DFT results

When w-Al0.750Sc0.125Y0.125N with a 180° domain wall on (11-20) (armchair-type inversion domain boundary, one disorder realization with 240 sites) is calculated with HSE06 on r²SCAN+rVV10 geometries (remark: not checked against measurements), the DW energy is 227 mJ/m² and the average activation energy per unit wall area for moving a flat domain wall by one step is 204 mJ/m². When ion-pair production in the gas phase (e + CF3CH2I → CH2ICF2⁺ + F⁻ + e) (parent molecule: 1,1,1-trifluoro-2-iodoethane) is calculated with PBE0-D3(BJ)//ωB97X-D3(BJ) (remark: not checked against measurements), the minimum energy thermochemically required for the reaction at 0 K is 9.55 eV. We ran r²SCAN on fcc Ir(111) with one adsorbed Ir atom per cell (surface unit cell of area 102 Å²) and found that its average adsorbate–substrate Ir–Ir bond length is 2.44 Å. When the reaction RuOF4(g) + (CH3)2NNH2(g) → Ru(s) + CF2O(g) + HCN(g) + 5/2 H2(g) + 1/2 N2(g) + 2 HF(g) is calculated with CCSD(T) with measured sublimation enthalpies, the change in enthalpy on reaction, ΔH, at 298 K is -4.04 eV. When the reaction of SiF3(CH3) with NH2OH in water to give CH4 and SiF3(ONH2) (1 M in pure H2O, no dissociation, no explicit solvent waters) is calculated with PBE0-D3(BJ)/SMD//B3LYP-D4 (remark: checked against only a few measurements), the ΔrG(25 °C) is -56.2 kJ/mol. When the reaction Cl* + H* → HCl(g) (recombinative desorption) at the two atoms of one dimer (Si-Cl and Si-H) on otherwise clean silicon(001)-2×1 with one carbon atom in the nearest like top site not bonded to the site (surface cell area 2.36 nm²) is calculated with RPBE//r²SCAN+rVV10 (remark: not checked against measurements), the reaction energy including product desorption is 2.37 eV. We ran PBEsol on wurtzite GaN alloyed with Ca and Ge at 25% and 25% of the cation sites, respectively (fully relaxed Ga24Ca12Ge12N48 supercell, one special quasi-random structure) (remark: not checked against measurements) and found that its electromechanical coupling coefficient k_t² is 4.3 %. We ran B3LYP-D4/C-PCM on the aqueous cleavage of the Ge-H bond of Ge(GeH3)2F-H (a cluster model of germanium) by OH⁻ (3 further explicit waters, etchant at 1 mol/L, associative path) (remark: this method missed its lab check; rough, as its top isn't a saddle; ωB97M-V's barriers for Ge and SiGe are far above those from measured etch rates) and found that its free energy rise between the two structures that determine the ωB97M-V barrier (25 °C) is 106.3 kJ/mol. We ran r²SCAN+rVV10//rev-vdW-DF2 on CH3C-covered Rh(111) (1.01 nm² surface supercell) (remark: the slab's lower magnetic state isn't used) and found that its mean formation energy per adsorbate at 8.9 per nm², against CH4(g) and H2(g) is 1.30 eV and its mean formation energy per adsorbate at 9.9 per nm², against CH4(g) and H2(g) is 1.50 eV. We ran r²SCAN on a Zn atom (bonded to 4 O; 3.83 Å from the defect) at interstitial H (charge -1; as H on metal; nearest metals Ga at 1.6 Å, In at 2.6 Å, Zn at 2.7 Å, In at 3.4 Å and Ga at 3.6 Å) in low-density a-InGaZnO4 model with ρ = 4.75 g·cm⁻³ (remark: such values missed their lab check; a learned potential made the glass; usually not the lowest form at this charge) and found that its C_Q (e²qQ/h) of ⁶⁷Zn is 23.7 MHz and its EFG asymmetry parameter η is 0.40. We ran RPBE//rev-vdW-DF2 on the elementary step CH3O* → HCHO* + H* on β-Mo2N(001) (Mo/N termination) (remark: not checked against measurements) and found that its ΔE of reaction with adsorbates at infinite separation is 0.05 eV. We ran HSE06 (relaxed in HSE06) on O2 as a molecular interstitial in an amorphous oxide with cation composition In:Ga = 2:1 (at a site beside a void where it rests at charge 0 as a triplet O2 molecule, with O bonded to In at 2.40 Å, and O bonded to In at 2.63 Å) (remark: a learned potential made the glass; not checked against measurements, and a related check on crystals missed; one site in one model) and found that its double acceptor level (-/2-) below Ec is 0.33 eV. When the gas-phase dissociative electron attachment e⁻ + BMeI → BI⁻ + CH3 is calculated with PBE0-D3(BJ)//ωB97X-D3(BJ) (remark: not checked against measurements), the minimum energy thermochemically required for the reaction at 0 K is 2.51 eV. We ran r²SCAN + harmonic transition-state theory on migration of the O interstitial in Nb (#229) (remark: this method missed its lab check on diffusivities) and found that its base-10 logarithm of the diffusivity D (m²/s) at 100 °C is -22.0, its base-10 logarithm of the diffusivity D (m²/s) at 400 °C is -15.2, its base-10 logarithm of the diffusivity D (m²/s) at 800 °C is -12.1, its diffusion Ea (local Arrhenius slope, 400 °C) is 1.13 eV and its log10 of the diffusion pre-exponential factor D0 (m²/s) at 400 °C is -6.8. We ran r²SCAN+rVV10 on cubic zinc-blende AlN with 25% of the cations substituted by Zn and 25% by Hf (fully relaxed Al24Zn12Hf12N48 supercell, one special quasi-random structure) and found that its cell volume per cation is 23.67 Å^3. We ran PBE0-D3(BJ)//ωB97X-D3(BJ) on gaseous AlMe3(CO) (name: carbonyltrimethylaluminium) (remark: not checked against measurements) and found that its vertical ionisation energy (VIE) is 9.23 eV, its adiabatic ionisation energy is 8.44 eV, its AEA is 0.70 eV and its vertical photodetachment energy of the anion is 1.63 eV.